First-principles data

* (1 0 0)-oriented GaAu2LaSi surface in P4/nmm, 6.5 Å film: HSE06 hybrid DFT calculated bandgap 0.00 eV
* Pt3Ta5 in Cmmm: DFT (PBEsol) calculated bandgap 0.00 eV
* BaSiF6 in Fm-3m, (001) surface, 12.8 Å film: r2SCAN+D4+SOC calculated bandgap 7.30 eV
* (10-10)-oriented Al3Ga2IrSc3 surface in P-62m, 23.0 Å film: HSE06 hybrid DFT calculated bandgap 0.00 eV
* Sc2PtPd, (110) film, about 9 Å thick, with Ru for the outermost Pd: r2SCAN meta-GGA calculated bandgap 0.00 eV
* (1 1 0)-oriented pyrite-type PdN2 surface, 6.9 Å film: HSE06 hybrid DFT calculated bandgap 0.00 eV
* Sc3LaO6 in R3: HSE06 hybrid DFT calculated bandgap 6.06 eV
* U4B3C5 in Pmm2: HSE06 hybrid DFT calculated bandgap 0.00 eV